an O vacancy in amorphous InGaZnO4 of low density (5.24 g/cm³), 168-atom sample no. 7, Fermi level at the conduction band minimum, against ½O2 by DD-PBE0 (remark: a learned potential made the glass; not checked against measurements; corrected for the glass's own relaxation; a lower path may be missing) => ΔEf(min) + ΔEm(long-range) for charge state +2 5.01 eV